DFT results

compound & space group & functional & result \\
\hline
Mg$_2$NiO$_3$ & P$\bar{3}$m1 & r2SCAN+U & shear modulus μ 126 GPa; E 306 GPa \\
NaNiCoVO$_6$ & C2 & r2SCAN+U & K$_0$ 70 GPa \\
GdZrO4 & Pbam & r2SCAN+rVV10 & E$_f$ -3.51 eV per atom \\
La$_2$Be$_2$GeSi(10$\bar{1}$0) surface & P$\bar{6}$m2 & r²SCAN & surface energy σ 1.24 J/m2 \\